| Crystal | Symmetry | Theory | Electron effective mass m* [m_e] |
|---|---|---|---|
| BiCl3 | Cmcm | r2SCAN+rVV10 | 0.56 |